Computed values

When the reaction [C2H3O2]* + MoCl5 → Cl* + [C2H3O2]MoCl4* at a full inhibitor layer of acetic acid (bound by AcOH → C2H3O2* + ½ H2; 6.8 per nm²) on bare Co(0001) (1.47 nm² cell) is calculated with r²SCAN+rVV10 (remark: an unconfirmed saddle), the Bader charge of the reacting Co atom at the transition state is 0.27 e, the Bader charge of the reacting O atom at the transition state is -1.25 e, the Bader charge of the reacting Mo atom at the transition state is 1.97 e and the Bader charge of the reacting Cl atom at the transition state is -0.56 e.